Computed values

According to MACE-MPA-0 (machine-learned potential), ordered ZnS₀.₅Se₀.₅ [Ima2, orthorhombic] has an energy difference ΔE with respect to the R3m ordered configuration of -0.594 meV/atom.

At the GFN1-xTB (tight binding) level, ordered In₀.₅Al₀.₅P [F4̄3m, cubic] shows an energy difference ΔE with respect to the R3m ordered configuration of 0.852 meV/atom.